DFT results

Mg$_5$S$_2$Se$_3$ in Imm2 was studied in PET-MAD-S 1.6 (machine-learned potential), where its B$_0$ equals 51 GPa.

Within PBEsol, K$_5$NaO$_2$Po in P4/mmm is found to have a B$_0$ of 20 GPa.

Within PBEsol, Mo4Si2CN in P-3m1 is found to have a B$_0$ of 210 GPa.

Within PBEsol, HfRuGa$_5$ in P4/mmm is found to have a B$_0$ of 122 GPa.

Within PET-OMat-S (machine-learned potential), Zn$_5$S$_4$Se in Imm2 is found to have a B$_0$ of 66 GPa.

Within HSE06, Pd$_3$InC in Pm$\bar{3}$m is found to have a B$_0$ of 183 GPa.

Within SevenNet-l3i5 (machine-learned potential), MnSc$_2$S$_2$Se$_2$ in P1 is found to have a B$_0$ of 25 GPa.

Lu2WMo in P4mm was studied in PBEsol, where its B$_0$ equals 94 GPa.

Fe2CoNiPd4P4 in I-42m was studied in HSE06, where its B$_0$ equals 204 GPa.

Within PBEsol, TiMo$_7$ in Cmmm is found to have a B$_0$ of 260 GPa.

ZnNi$_2$In in P4/mmm was studied in r2SCAN, where its B$_0$ equals 149 GPa.

Within rVV10, SnMoS$_3$Te in P3m1 is found to have a B$_0$ of 33 GPa.